First-principles data

Q: What does PBEsol give for a single Rh adatom at an Mg-substituted A-type step of Rh(111), with every second edge atom replaced by Mg (remark: the adatom is metastable, as it's lower once it enters or rearranges the surface; the added element's arrangement is assumed)?
A: The nearest-neighbor Rh distance at the step foot is 2.49 Å, the qB at the foot of the step is -0.29 e and the size of the Hirshfeld local spin moment at the step foot is 0.00 μB.

Q: What does PBEsol give for a single Cu adatom on two layers of pseudomorphic Rh on Ru(0001) (remark: the added element's arrangement is assumed)?
A: The d_min(adatom–Rh) at the lowest-energy adsorption site is 2.46 Å, the adsorption height at the most stable site, measured from the clean surface's topmost atom is 1.87 Å, the Bader partial charge at the energetically preferred site is 0.19 e, the magnitude of the adatom's Hirshfeld magnetic moment (spin only) at the lowest-energy site is 0.00 μB and the ΔE_hcp-fcc is 0.006 eV.

Task: estimate the PBEsol result for a single Ru adatom on two layers of pseudomorphic Rh on Ir(111) (remark: functionals disagree on its spin; the added element's arrangement is assumed).
Answer: distance to the closest Rh atom at the transition state for the easiest surface hop 2.32 Å, saddle-point height over the outermost atom of the clean surface, lowest-energy hopping path 1.76 Å, Bader charge at the saddle point for the most favorable hop 0.19 e and magnitude of the adatom's Hirshfeld magnetic moment (spin only) at the easiest hop's transition state 1.70 μB